DFT results

We ran r2SCAN+rVV10 with HSE06 band edges on Fm-3m LaS(100) on P42/mbc SeO2(100) (remark: this method failed a lab check: a barrier's change between two metals on one substrate) and found that its electron barrier height is 1.29 eV and its hole barrier height is 3.73 eV. We ran r2SCAN with HSE06 band edges on Zr3Sn on amorphous ZrO2 (remark: a learned potential made the glass; doubtful) and found that its hole barrier height is 4.27 eV.